Calculated properties

WMoAs2Br2 [P3m1] by r2SCAN+D3(BJ) -> formation enthalpy -0.21 eV atom⁻¹